DFT (PBEsol) predicts that Zn5Se2Te3 (R3m) has a calculated direct band gap of 0.544 eV.